DFT results

* ZrTiMn3Ni [R3]: DFT (r2SCAN) mean atomic volume 15.0 A^3/atom
* Sc6Ir2B [P4/mmm, tetragonal]: DFT (r2SCAN) mean atomic volume 20.3 A^3/atom
* GaGe [C2/m], no spin: r2SCAN+rVV10 mean atomic volume 21.2 A^3/atom
* Co2RuIr [I-4m2, tetragonal]: DFT (r2SCAN) mean atomic volume 12.5 A^3/atom
* AuWSe3 [P-3m1, trigonal]: r2SCAN+rVV10 mean atomic volume 21.1 A^3/atom
* MnScTiO5 [Cmc2_1, orthorhombic]: r2SCAN+U mean atomic volume 12.0 A^3/atom
* CuInO [P3, trigonal]: DFT (r2SCAN) mean atomic volume 13.6 A^3/atom
* GeBPO5 [P2_12_12_1, orthorhombic], NSP calculation: r2SCAN+rVV10 mean atomic volume 13.6 A^3/atom